Calculated properties

With HSE06, we obtain for the monoclinic strontium copper zinc oxide Sr9Cu2Zn4O14 (2 0 -1) surface (#12) (top layer a half layer of Sr, then SrZn, from the bulk band edges) an ionization potential of 4.0 eV. Calculations on the CuAu-ordered Ga2AsP (0 0 1) surface (top layer a half layer of Ga, then P, from the bulk band edges) with r2SCAN yield an ionization potential of 5.0 eV. Calculations on the monoclinic CaGe4O9 (1 0 0) surface (#5) (top layer O, then Ge (out of GeO), O (out of GeO) and O, from the bulk band edges) with r2SCAN yield an ionization potential of 8.4 eV. With r2SCAN, we obtain for the orthorhombic niobium vanadium oxide NbVO5 (1 0 0) surface (#62) (top layer O, then V, from the bulk band edges) an ionization potential of 8.7 eV. With r2SCAN, we obtain for the monoclinic BaSb2B4O12 (0 1 0) surface (#15) (top layer 2 O, then Ba (out of BaB2), 2 B (out of BaB2), 2 O and 2 O, from the bulk band edges) an ionization potential of 8.4 eV. Calculations on the (1 0 0) facet of orthorhombic TiO(SO4) (#62) (top layer O, then S, from the bulk band edges) with HSE06 yield an ionization potential of 9.8 eV. Calculations on the (10-10) surface of Dy3CuGeS7 (P63) (ending in half a plane of Cu over 2 S, from the bulk band edges) with r2SCAN (remark: 4f levels left out) yield an ionization potential of 5.7 eV. Calculations on the monoclinic rubidium uranium oxide Rb2U2O7 (1 0 0) surface (#14) (top layer Rb, then O, from the bulk band edges) with r2SCAN yield an ionization potential of 3.2 eV. Calculations on the orthorhombic zinc indium chromium sulfide ZnInCrS4 (1 1 0) surface (#74) (top layer a half layer of Zn, then S, from the bulk band edges) with r2SCAN yield an ionization potential of 6.1 eV. Calculations on the orthorhombic LiHSeO3 (0 1 0) surface (#19) (top layer O, then O and LiH, from the bulk band edges) with HSE06 yield an ionization potential of 7.2 eV. With r2SCAN, we obtain for the orthorhombic chromium nitride CrN (2 1 1) surface (#71) (top layer N, then Cr, from the bulk band edges) an ionization potential of 4.9 eV. With r2SCAN, we obtain for the (010) surface of orthorhombic ZnGeN2 (Pna21) (ending in N over ZnGe, from the bulk band edges) an ionization potential of 6.3 eV. Calculations on the heterosite FePO4 (0 1 0) surface (top layer O, then FePO2, from the bulk band edges) with r2SCAN+U yield an ionization potential of 8.7 eV. Calculations on the (001) surface of CaBiVO5 (Pbca) (ending in O over O, from the bulk band edges) with HSE06 yield an ionization potential of 7.7 eV. With HSE06, we obtain for the β-TeO3 (01-12) surface (top layer a half layer of O, then O and Te, from the bulk band edges) an ionization potential of 11.2 eV. Calculations on the orthorhombic strontium samarium copper sulfide SrSmCuS3 (0 0 1) surface (#62) (top layer a half layer of Sr, then S, from the bulk band edges) with r2SCAN (remark: 4f levels left out) yield an ionization potential of 2.5 eV. Calculations on the trigonal manganese titanium oxide Mn2TiO6 (0001) surface (#162) (top layer a half layer of Ti, then 3 O, from the bulk band edges) with HSE06 yield an ionization potential of 9.5 eV. With r2SCAN+rVV10, we obtain for the (111) surface of SrCaAuBi (F-43m) (ending in half a plane of Au over Sr, from the bulk band edges) an ionization potential of 2.8 eV. Calculations on the monoclinic SrFe3O(PO4)3 (1 0 0) surface (#11) (top layer O, then 2 O, from the bulk band edges) with r2SCAN+U yield an ionization potential of 7.7 eV. Calculations on the monoclinic Si2TeSe3 (4 0 -1) surface (#8) (top layer Se, then Te, from the bulk band edges) with r2SCAN+rVV10 yield an ionization potential of 5.5 eV. Calculations on the tetragonal barium palladium fluoride BaPdF4 (1 1 2) surface (#140) (top layer F, then 2 F, from the bulk band edges) with HSE06 yield an ionization potential of 7.1 eV. With HSE06, we obtain for the (10-11) surface of Ba3SrIrO6 (R-3c) (ending in half a plane of Ba over O, from the bulk band edges) (remark: The ionisation energy lies outside the usual range, so it may be wrong) an ionization potential of 4.2 eV. Calculations on the monoclinic indium aluminum nitride InAl3N4 (0 0 1) surface (#8) (top layer Al, then N and N, from the bulk band edges) with r2SCAN yield an ionization potential of 5.5 eV. Calculations on the (150) surface of Pb5ZrTi4O15 (Cmm2) (ending in Pb5O5 over ZrTi4O10, from the bulk band edges) with r2SCAN yield an ionization potential of 4.8 eV. Calculations on the trigonal barium hafnium tin oxide Ba3HfSn2O9 (01-12) surface (#164) (top layer a half layer of O, then BaSnO, 2 O and BaHfO, from the bulk band edges) with HSE06 yield an ionization potential of 6.7 eV. With HSE06, we obtain for the orthorhombic cesium copper bromide CsCu2Br3 (0 1 0) surface (#63) (top layer Cs, then Br, from the bulk band edges) an ionization potential of 5.3 eV. With r2SCAN+rVV10, we obtain for the triclinic C16H12CdN10S2 (0 1 1) surface (#2) (top layer H, then CH, from the bulk band edges) an ionization potential of 5.8 eV. With r2SCAN, we obtain for the orthorhombic magnesium cadmium oxide MgCd2O3 (1 0 0) surface (#36) (top layer Cd, then O, from the bulk band edges) an ionization potential of 6.1 eV. Calculations on the monoclinic BaTeO4 (1 0 -2) surface (#14) (top layer BaO, then O, from the bulk band edges) with HSE06 yield an ionization potential of 6.5 eV. With r2SCAN, we obtain for the tetragonal strontium yttrium tantalum oxide Sr2YTaO6 (0 0 1) surface (#87) (top layer O, then 2 Sr, from the bulk band edges) an ionization potential of 4.6 eV. With r2SCAN+rVV10, we obtain for the (103) surface of BiOS (I4/mmm) (ending in O over S, from the bulk band edges) an ionization potential of 5.2 eV. Calculations on the orthorhombic sodium iron fluoride NaFeF3 (0 0 1) surface (#63) (top layer NaF, then F, from the bulk band edges) with HSE06 yield an ionization potential of 4.9 eV.